DFT results

Task: estimate the r²SCAN result for Ti3TaSn2C2 in P3m1, trigonal.
Answer: unscreened plasma energy of free electrons 4.53 eV, least unscreened plasma energy over polarisations 2.83 eV, lowest plasmon 16.63 eV, sunlight absorbed by an opaque piece 46 %, daylight through a 10 nm film 28 % and width of hyperbolic range 0.00 eV

Q: What does r²SCAN give for Rh4PdAl5 in P4/mmm, tetragonal?
A: The unscreened plasma energy of free electrons is 4.46 eV, the least unscreened plasma energy over polarisations is 4.28 eV, the lowest plasmon is 19.73 eV, the plasmonic quality −ε1/ε2 at 633 nm is 0.29, the sunlight absorbed by an opaque piece is 42 % and the daylight through a 10 nm film is 39 %.

Q: What does r²SCAN give for Mg2Pd5Bi in I4/mmm?
A: The unscreened plasma energy of free electrons is 4.67 eV, the least unscreened plasma energy over polarisations is 4.58 eV, the plasmonic quality −ε1/ε2 at 633 nm is 0.40, the sunlight absorbed by an opaque piece is 36 %, the daylight through a 10 nm film is 24 % and the width of hyperbolic range is 0.00 eV.

Q: What does r²SCAN give for LaPt2Zn9 in I41/amd, tetragonal?
A: The unscreened plasma energy of free electrons is 3.12 eV, the least unscreened plasma energy over polarisations is 3.01 eV, the lowest plasmon is 12.78 eV, the plasmonic quality −ε1/ε2 at 633 nm is 0.39, the sunlight absorbed by an opaque piece is 34 % and the daylight through a 10 nm film is 23 %.

Q: What does r²SCAN give for TmRhSn in P-62m?
A: The unscreened plasma energy of free electrons is 3.45 eV, the least unscreened plasma energy over polarisations is 3.01 eV, the lowest plasmon is 15.41 eV, the sunlight absorbed by an opaque piece is 50 %, the daylight through a 10 nm film is 26 % and the width of hyperbolic range is 0.00 eV.

Task: estimate the r²SCAN result for Ti2RhIr5 in Pbam.
Answer: unscreened plasma energy of free electrons 5.49 eV, least unscreened plasma energy over polarisations 5.30 eV, sunlight absorbed by an opaque piece 36 %, daylight through a 10 nm film 9 %, width of hyperbolic range 0.00 eV and mean interband ε2 from 800 to 2500 nm 35

Task: estimate the r²SCAN result for TaPd4Pt4 in I4/mmm, tetragonal.
Answer: unscreened plasma energy of free electrons 5.24 eV, least unscreened plasma energy over polarisations 4.75 eV, plasmonic quality −ε1/ε2 at 633 nm 0.13, sunlight absorbed by an opaque piece 34 %, daylight through a 10 nm film 16 % and width of hyperbolic range 0.00 eV

Q: What does r²SCAN give for Mg6Rh2Ag in P42/mnm, tetragonal?
A: The unscreened plasma energy of free electrons is 4.64 eV, the least unscreened plasma energy over polarisations is 4.38 eV, the lowest plasmon is 12.36 eV, the plasmonic quality −ε1/ε2 at 633 nm is 0.48, the sunlight absorbed by an opaque piece is 33 % and the daylight through a 10 nm film is 33 %.